Computed values

Ti2CN in I41/amd, H trapped at a vacancy of C, H next to 6 Ti, one N atom moved from its own site to a site of C
functional: r2SCAN meta-GGA
remark: not checked against measurements; the lone vacancy reconstructs, with one N atom moved from its own site to a site of C
interstitial H–vacancy binding energy without zero-point correction (positive = attractive): 2.17 eV
E_bind(H_i–vacancy) incl. ZPE (attraction positive): 2.33 eV

gaseous In(MeCp)Me, name: methyl(methylcyclopentadienyl)indium
functional: ωB97M-V//ωB97X-D3(BJ)
In 5s character of the excess-electron orbital in the rearranged anion: 34 %
C 2p character of the excess-electron orbital in the rearranged anion: 31 %
In 5p character of the excess-electron orbital in the rearranged anion: 23 %
C 2s character of the excess-electron orbital in the rearranged anion: 5 %
⟨r²⟩^(1/2) of the extra electron's orbital in the rearranged anion: 2.2 Å

atomic F adsorbed on Si-terminated C54-TiSi2(111) precovered with 17.6 Si per nm², 1.36 nm² cell
functional: rev-vdW-DF2
remark: this method missed its lab check on clean surfaces; the surface itself rearranges; the layer rearranges into a lower form than its reference; the layer has a lower arrangement that the search missed; the search may have missed a lower arrangement of the layer
adsorption energy, with more negative values meaning stronger binding: -5.63 eV
change in adsorption energy relative to the clean surface (positive = weaker binding): -0.61 eV

Si(100)(2×1)-H, one H atop each dimer atom, etch step (*Si)2(*SiH)GeF + HF(g) + H2O(g) → (*Si)(*SiH)GeF2 + *SiH + H2O(g) (HF breaking the Ge-Si back bond, with H2O as the proton's relay; Ge in place of the reacting Si atom), 1.18 nm² supercell
functional: RPBE//r2SCAN+rVV10
remark: not checked against measurements
pre-reaction coadsorption energy of both molecules, negative when bound: -0.39 eV
net reaction energy including product desorption, relative to the separated reactants: 0.38 eV
reaction energy with products still adsorbed, relative to the separated reactants: 0.39 eV
E_des of the gaseous product: -0.01 eV

amorphous SiO2 with 4.1 OH per nm², reaction O-H* + MoO2Cl2 → O-MoO2Cl* + HCl at a full inhibitor layer of butanoic acid (bound by nPrCOOH + OH* → C4H7O2* + H2O; 3.4 per nm²), less one molecule per cell,, 1.45 nm² cell, gas at 10 Pa
functional: transition-state theory on HSE06-D3(BJ)//r2SCAN+rVV10
remark: not checked against measurements; one patch of a glass that a learned potential made; the slab has a lower form; with estimated vibrations
Ea(from adsorbed state, 400 °C) in the Arrhenius rate law: 0.52 eV
log10 of the surface reaction rate constant relative to the adsorbed state, k in s⁻¹, T = 400 °C: 9.3
log10 kr (reverse reaction, kr in s⁻¹) at 400 °C: 11.4
lg of the reactive collision probability at the surface at 400 °C: -2.8

m-HfO2(001) on a-SiO2, O vacancy with added 2 H (charge -2; 1.2 Å into the monoclinic HfO2 from the interface; nearest its centre are H at 0.9 Å, H at 1.2 Å and Hf at 1.7 Å) in a stack
functional: PBEsol on HSE06 geometries
remark: atoms' shifts narrowly missed their lab check; one small model of the interface
defect-induced O 1s core-level binding energy shift (initial-state approximation, single atom at 3.0 Å from the defect centre, higher-valued of 2 groups there): -0.35 eV
defect-induced initial-state O 1s binding-energy shift for one atom 3.1 Å from the defect center (lower-valued of 2 site types at that distance): -0.66 eV
defect-induced O 1s core-level binding energy shift (initial-state approximation, single atom at 3.1 Å from the defect centre, higher-valued of 2 groups there): -0.58 eV
initial-state contribution to the defect-induced O 1s binding-energy shift of an atom 3.2 Å from the defect's center: -0.92 eV
initial-state contribution to the defect-induced O 1s binding-energy shift of an atom 3.3 Å from the defect's center: -0.55 eV
initial-state contribution to the defect-induced O 1s binding-energy shift of an atom 3.4 Å from the defect's center: -0.48 eV

dangling bond on an N atom bonded to two Si, near Si3N4/polar-Al0.25Ga0.75N interfaces, 3.3 Å into the amorphous Si3N4 from interface 1, the metal face, (0001), of Al0.25Ga0.75N against Si3N4, total charge 0, reaction: N• + H2 → N-H + H
functional: RPBE + transition-state theory with a kT/h prefactor
remark: one path at one site in one model; not checked against measurements
log10 kr (s⁻¹, ZPE-corrected, T = 125 °C): 7.8
log10 kr (s⁻¹, ZPE-corrected, T = 400 °C): 10.1

isolated neutral Ar–Co diatomic system, lowest-energy state found, classical scattering from the repulsive branch, Ar incident on Co at rest, as a function of laboratory energy
functional: scalar-relativistic r2SCAN
remark: not checked against measurements
nuclear stopping power per unit atomic number density at 168 eV: 246 eV Å²
nuclear stopping power per unit atomic number density at 503 eV: 435 eV Å²
nuclear stopping power per unit atomic number density at 1678 eV: 774 eV Å²
nuclear stopping power per unit atomic number density at 5034 eV: 1100 eV Å²

Si–N bond cleavage in the silicon nitride cluster model Si(OH)3-NHSiH3 by F⁻ with NH4⁺ in aqueous solution, 3 extra explicit H2O, [preassociated etchant] = 1 M, associative mechanism
functional: ωB97M-V/SMD//B3LYP-D4
remark: this method missed its lab check
electronic energy of the reactant complex relative to the isolated reactants: -59.8 kJ mol⁻¹
electronic energy of transition state 1 (silicon–fluorine bond formation) referenced to the infinitely separated reactants: -38.3 kJ mol⁻¹
electronic energy of adduct IM1 with respect to the separated reactants: -51.9 kJ mol⁻¹
electronic energy ΔE of the second TS (transfer of H) measured from the separated reactants: -25.6 kJ mol⁻¹
ΔEel(separated reactants → adduct IM2): -55.1 kJ mol⁻¹
electronic energy of TS3 (Si–N bond cleavage and H transfer) relative to separated reactants: -36.6 kJ mol⁻¹

Y5Si3C in P63/mcm, r2SCAN structure
functional: DFT (PBEsol)
ρ₀λ product along a (constant mean free path approximation): 53.3 ×10⁻¹⁶ Ω m²
product of bulk resistivity and electron mean free path for current along c, with constant mean free path: 13.6 ×10⁻¹⁶ Ω m²
constant-mean-free-path ρλ (harmonic mean over the three principal axes): 27.1 ×10⁻¹⁶ Ω m²

orthorhombic Pca2_1 HfO2 with Gd and Ge on 12.5% and 6.25% of the cation sites and compensating V_O on 3.12% of the O sites, 0 GPa, one Hf26Gd4Ge2O62 quasirandom supercell, spatially uniform +P to −P switching, cross-plane oxygen motion through Pbcm
functional: r2SCAN+rVV10
remark: not checked against measurements; includes an atom's hop to another site
polarization switching barrier: 177.2 meV per formula unit
end-point energy difference of the switching path (final minus initial) at fixed dopant arrangement: 13.4 meV per formula unit
ferroelectric polarization Ps along c, half of the total reversal 2P_s: 74.2 μC/cm²

C in Fd-3m, Er on C's site
functional: DD-RSH-CAM
Er–C nearest-neighbour bond length for charge -1: 1.94 Å
off-center distance of the Er dopant, charge state -1: 0.10 Å

Ir(111)-(2×2) with 0.25 ML of O in fcc sites, As atom (bonded to 3 H, and to Ir of the surface) of intact adsorbed AsH3, 0.98 nm⁻² coverage
functional: r2SCAN ΔSCF on r2SCAN+rVV10 geometries
remark: its lab check passed, but had no case like this; its calibration, in a metal, may not carry over
EB(As 3d5/2) (EF = 0, calibrated to one experimental line): 42.49 eV

bare Ru(0001), Mo atom (in Cl4Mo; bonded to 4 Cl, and to Ru of the surface) of the adsorbed product of the step MoCl5 → MoCl4* + Cl*, coverage 0.99 per nm²
functional: RPBE ΔSCF on r2SCAN+rVV10 geometries
remark: its lab check passed, but had no case like this; its calibration, in a metal, may not carry over; the product may have lower forms; about the mean of a spin-split line; less sure for a transition metal in a compound
EB(Mo 3d5/2) (EF = 0, calibrated to one experimental line): 228.12 eV

Pca2_1 Hf0.5Zr0.5O2:Mo with 12.5% Mo and 6.25% charge-compensating vacancies, both on the cation sublattice, 0 GPa, one Zr14Hf12Mo4O64 quasirandom supercell, spatially uniform +P to −P switching, cross-plane oxygen motion through Pbcm
functional: DFT-LDA
remark: the same calculation in r2SCAN+rVV10 missed its lab check; real films switch at far lower fields
forward-switching intrinsic Ec, from the steepest gradient of the energy–polarization path: 27.8 MV/cm
intrinsic coercive field from max. dE/dP along the path, backward switching: 27.4 MV/cm

gas-phase reaction Cu(NEt2) → Cu + NEt2
functional: a collision-limit estimate on PBE0-D3(BJ)
remark: not checked against measurements
log10 of an upper bound on the high-pressure rate constant in s⁻¹ at 200 °C: -3.0
log10 of an upper bound on the high-pressure rate constant in s⁻¹ at 300 °C: 0.4
log10 of an upper bound on the high-pressure rate constant in s⁻¹ at 400 °C: 2.7

the gas-phase reaction SiH2Br2 → SiHBr2 + H
functional: a collision-limit estimate on ωB97M-V//PBE0-D3(BJ)
remark: not checked against measurements
log10 of an upper bound on the high-pressure rate constant in s⁻¹ at 200 °C: -24.5
log10 of an upper bound on the high-pressure rate constant in s⁻¹ at 300 °C: -17.2
log10 of an upper bound on the high-pressure rate constant in s⁻¹ at 400 °C: -12.1

substitutional Cl on the O site in amorphous In-Ga-O (In:Ga = 2:1), charge -1, as a chloride ion, with two electrons trapped near it, with Cl bonded to Ga at 2.52 Å, In at 2.75 Å, In at 2.77 Å
functional: r2SCAN meta-GGA
remark: a learned potential made the glass
ω_max of the defect (harmonic, host fixed): 224 1/cm
q_Bader of that Cl: -0.68 e

bare TiN(100), reaction RuO4 → RuO3* + O* at a full inhibitor layer of acetylacetone (enol) (bound by Hacac → C5H7O2* + ½ H2; 3.4 per nm²), less one molecule per cell,, 1.78 nm² cell
functional: r2SCAN+rVV10
remark: not checked against measurements; its electronic state is in doubt; other bonds change too
ΔEr for forming the adsorbed products from the non-interacting reactants: -7.46 eV

reduced-density amorphous InGaZnO4 (ρ = 5.24 g cm⁻³), In atom (bonded to 4 O; to 5 O without the defect; 2.19 Å from the defect) at an O vacancy (charge 0; the missing O was bonded to 2 In and 2 Zn; nearest metals In at 1.8 Å, In at 2.2 Å, Zn at 2.5 Å and Zn at 2.6 Å)
functional: r2SCAN meta-GGA
remark: not checked against measurements; a learned potential made the glass; with the core hole its sign may differ
initial-state indium 1s core-electron binding energy minus its mean value in the film without defects: 0.98 eV
In 1s BE shift (initial state only, same atom, defective minus pristine): -0.13 eV

amorphous In-Ga-Zn oxide (In:Ga:Zn = 4:1:1), O atom (bonded to 2 In and 1 Zn; 3.92 Å from the defect) at interstitial H (charge -1; as H on metal; nearest metals In at 1.9 Å, Zn at 2.0 Å, In at 2.0 Å, Ga at 3.2 Å and In at 3.5 Å)
functional: r2SCAN meta-GGA
remark: not checked against measurements; a learned potential made the glass; usually not the lowest form at this charge; without the cell's charged background, about 0.2 eV higher per unit of positive charge; with the core hole its sign may differ
initial-state oxygen 1s core-electron binding energy minus its mean value in the film without defects: -0.37 eV
O 1s BE shift (initial state only, same atom, defective minus pristine): 0.01 eV

AlNi in Pm-3m, no. 221, bound Cl–vacancy pair, with the vacancy on the Al site,, chlorine with 8 Ni and 5 Al in its coordination shell
functional: PBEsol on rescaled r2SCAN geometries
remark: not checked against measurements; the small cell strains the interstitial, raising its energy; the lone vacancy reconstructs, with one Ni atom moved from its own site to a site of Al
interstitial Cl–vacancy binding energy without zero-point correction (positive = attractive): 3.82 eV
vacancy trap binding energy for the chlorine interstitial (attraction positive, r2SCAN ZPVE included): 3.86 eV

isolated neutral Zn–La diatomic system, minimum-energy electronic state among those found
functional: scalar-relativistic r2SCAN
excitation energy from the lowest to the next electron configuration found at 2.6 Å: 0.39 eV

vacancy-compensated Sc-doped Pca2₁ HfO2, Sc on 12.5% of cation sites and vacancies on 3.12% of O sites, single-domain (001) epitaxial film at -2% in-plane biaxial strain, single Hf28Sc4O62 SQS, 1 ∥ long axis, 3 ∥ polarization defined relative to the fluorite phase
functional: DFT (PBEsol)
remark: not checked against measurements
stiffness coefficient C44: 79 GPa
stiffness coefficient C55: 78 GPa
stiffness coefficient C66: 119 GPa

Al(CH3)2 adsorbed on Al-terminated γ-TiAl(110)
functional: RPBE//rev-vdW-DF2
remark: the same calculation in rev-vdW-DF2 missed its lab check; some starts fell apart, so it may be short-lived
E_form (ref. Al(s), CH4(g), H2(g)): 1.12 eV

S⁺ fragment ion production via e⁻ + TaS2 → TaS + S⁺ + 2e⁻ in the gas phase
functional: CCSD(T)//ωB97X-D3(BJ)
remark: not checked against measurements; a ground state's spin is unsure
reaction threshold energy from thermochemistry at 0 K: 15.39 eV

clean W(110), C atom (in C2H5; bonded to 3 H and C, and to W of the surface) of reacted EtI (split into C2H5 (on W) and I (on W)), 0.88 nm⁻² coverage
functional: PBEsol ΔSCF on r2SCAN+rVV10 geometries
remark: not checked against measurements; other products may be lower
core-level C 1s binding-energy shift (relative to C bonded to 3 H and C in gaseous EtI, after adding the adsorbate-free surface's work function): -0.99 eV

layered hexagonal (held flat) Al0.83Sc0.17N with compensating vacancies on 2.08% of the cation sites and compensating vacancies on 2.08% of the N sites, σ = 0, single SQS configuration, Al39Sc8N47
functional: DFT (PBEsol)
remark: not checked against measurements
energy above the wurtzite phase: 81.3 meV per formula unit

a-InZnO (In:Zn = 1:1), O atom (neighbours Zn at 1.96 Å (which has 4 O), In at 2.03 Å (5 O), In at 2.13 Å (5 O); 2.53 Å from the defect) at an O vacancy (charge +2; the missing O was bonded to 4 In; nearest metals In at 2.1 Å, In at 2.3 Å, In at 2.6 Å, In at 2.7 Å and Zn at 3.0 Å)
functional: r2SCAN ΔSCF
remark: not checked against measurements; a learned potential made the glass; includes a lasting rearrangement of the glass; without the cell's charged background, about 0.2 eV higher per unit of positive charge
ΔBE(O 1s) relative to the O mean in the defect-free film: 0.09 eV

MoO2F* on Mo(111)
functional: RPBE//rev-vdW-DF2
remark: the same calculation in rev-vdW-DF2 missed its lab check on binding energies
harmonic free energy of adsorption at 10 Pa and 200 °C: -3.63 eV
harmonic free energy of adsorption at 10 Pa and 300 °C: -3.32 eV
harmonic free energy of adsorption at 10 Pa and 400 °C: -3.01 eV

one Ti atom on free-standing monolayer GaSe with one Se vacancy in the upper face, where it lands from above
functional: r2SCAN+rVV10
QTAIM charge of Ti: 1.10 e
Hirshfeld moment on Ti: 1.70 μ_B
net spin magnetization: 2 μ_B
shortest Ti-Ga distance: 2.56 Å
shortest Ti-Se distance: 2.67 Å

slab model of the tetragonal HfO2 (101) surface (P42/nmc, free-standing, 5 cation layers), indices referred to a 3.6 × 3.6 × 5.2 Å cell, 1 O adsorbed as peroxide per 45 Å² surface cell on each side
functional: r2SCAN+rVV10
remark: not checked against measurements
mean bond length of peroxide O bound to 2 cations (at the surface): 2.24 Å
mean Bader charge of peroxide O bound to 2 cations (at the surface): -0.75 e